Computed values

Ga₂Ti₃N (No. 213) | r²SCAN | titanium 3d density of states at the Fermi energy per eV per titanium atom 1.06 | gallium 4s density of states at the Fermi energy per eV per gallium atom 0.017 | gallium 4p density of states at the Fermi energy per eV per gallium atom 0.14 | nitrogen 2p density of states at the Fermi energy per eV per nitrogen atom 0.066
Ag₂Sr₂Ba (No. 127) | r²SCAN | C11 36.9 GPa | C12 17.5 GPa | C13 16.1 GPa | C33 32.0 GPa | C44 13.1 GPa | C66 11.4 GPa
Sn₂CaS₅ (No. 59) | r²SCAN+rVV10 shifted to the HSE06 gap | calculated absorption onset relative to the band gap 0.07 eV | direct optical absorption onset E_onset at 10 μm⁻¹ 3.44 eV | direct absorption coefficient at 589 nm 0.00 per μm | ideal solar cell efficiency η (thickness L = 0.5 μm, direct absorption) 16.1 %
Ni₄O₉P₂ (No. 14) | HSE06 | calculated E_g (direct) 4.37 eV
Pd₃Ba₆O (No. 36) | r²SCAN | volume per atom 37.1 Å^3/atom
α-ZrSb₂ | r²SCAN | occupation n_4d per Zr atom 3.2 | occupied Zr 4d band center relative to the Fermi level -2.42 eV | occupation n_5s per Sb atom 1.6 | occupied Sb 5s band center relative to the Fermi level -9.67 eV | occupation n_5p per Sb atom 3.4 | occupied Sb 5p band center relative to the Fermi level -3.24 eV
Gd₂PbO₂ (No. 139) | r²SCAN | magnitude of m_s(Gd) with SOC 6.81 μB
Sr₃SiO (No. 74) | r²SCAN+rVV10 | electron effective mass for density of states calculations 0.31 mₑ | conduction band effective density of states N_c at 300 K 4.3e+18 cm⁻³ | energy difference between the first and second conduction bands 0.00 eV | hole effective mass m_h* 0.20 mₑ | valence-band density-of-states effective mass 0.24 mₑ | effective density of states at the valence band edge at 300 K 3e+18 cm⁻³
Mo₃Nb₄Ti (No. 47) | r²SCAN (remark: metallic, and in good metals electrons carry most of the heat) | κ_el at 300 K from the Wiedemann–Franz relation 39 W m⁻¹ K⁻¹ | Pugh ratio (K/G) 3.34 | longitudinal acoustic velocity 5.66 km s⁻¹ | sound velocity v_T (shear mode) 2.62 km s⁻¹ | mean sound speed 2.95 km s⁻¹ | Debye temperature 343 K | κ_min 0.92 W m⁻¹ K⁻¹
K3(SeO4)F (I4/mcm) | r²SCAN | average Bader charge of K 0.88 e | average Bader charge of Se 2.93 e | average Bader charge of O -1.17 e | average Bader charge of F -0.88 e
Pt₃CrLa₂As₄ (No. 115) | r²SCAN | highest spin moment in any atom-centred sphere 3.50 μB
Sr₂P₂TeO₉ (No. 2) | r²SCAN | pressure coefficient of the band gap dE_g/dP 8.9 meV/GPa | calculated bandgap volume deformation potential α_V -0.52 eV | calculated direct-gap volume deformation potential a_V -0.52 eV | B 57.6 GPa
Pt₂Ba₃ (No. 164) | r²SCAN | density of states at the Fermi level with spin-orbit coupling 0.63 per eV per atom
TlSnCl3 (R-3) | r²SCAN+rVV10 | electron effective mass for density of states calculations 4.0 mₑ | conduction band effective density of states N_c at 300 K 2e+20 cm⁻³ | energy difference between the first and second conduction bands 0.13 eV | hole effective mass m_h* 2.4 mₑ | valence-band density-of-states effective mass 2.6 mₑ | effective density of states at the valence band edge at 300 K 1.1e+20 cm⁻³
Pt₂YSi (No. 62) | r²SCAN | C11 240 GPa | C12 130 GPa | C13 104 GPa | C22 337 GPa | C23 108 GPa | C33 194 GPa
Pt₆MgSb (No. 123) | r²SCAN | calculated bandgap energy 0.00 eV
VSi₂ (No. 70) | r²SCAN | plasma frequency ω_p 3.18 eV | root-mean-square Fermi velocity 3.35 ×10⁵ m/s | bulk resistivity × electron mean free path 17.4 ×10⁻¹⁶ Ω m² | ω_p,min 2.99 eV | largest principal plasma frequency 3.31 eV | product of bulk resistivity and mean free path (ρ_0λ) along the optimal axis 16.6 ×10⁻¹⁶ Ω m² [measured: VSi2 (P6222): plasma energy = 2.7 eV (optical)]
Ni2Rh2AsP (P4mm) | r²SCAN | color coordinate L* 77 | CIELAB a* 2 | CIE 1976 b* coordinate 4 | chroma (C*_ab) 4
Y4Rh3Ga (Pmm2) | r²SCAN | optical dielectric constant (real part, 633 nm) -4.4 | imaginary part of the dielectric function at 633 nm 19
Co₂LuGe₂ (No. 139) | r²SCAN | lutetium 5d density of states at the Fermi energy per eV per lutetium atom 0.35 | lutetium 4f density of states at the Fermi energy per eV per lutetium atom 0.002 | cobalt 3d density of states at the Fermi energy per eV per cobalt atom 0.48 | germanium 4s density of states at the Fermi energy per eV per germanium atom 0.017 | germanium 4p density of states at the Fermi energy per eV per germanium atom 0.14
ZrTe₃O₈ (No. 206) | r²SCAN | electron effective mass for density of states calculations 2.0 mₑ | conduction band effective density of states N_c at 300 K 7.3e+19 cm⁻³ | energy difference between the first and second conduction bands 0.00 eV | hole effective mass m_h* 9.8 mₑ | valence-band density-of-states effective mass 12 mₑ | effective density of states at the valence band edge at 300 K 9.8e+20 cm⁻³
NiCoP₆ (No. 12) | r²SCAN | density of states at the Fermi level 0.46 per eV per atom
InBiBa₂S₅ (No. 36) | r²SCAN+rVV10 | avg. Bader vol. (Ba) 26.1 Å^3 | avg. Bader vol. (Bi) 22.2 Å^3 | avg. Bader vol. (In) 18.3 Å^3 | avg. Bader vol. (S) 30.4 Å^3
Ba₂N₂Se (No. 15) | r²SCAN+rVV10 | average Bader charge of Ba 1.42 e | average Bader charge of N -0.70 e | average Bader charge of Se -1.43 e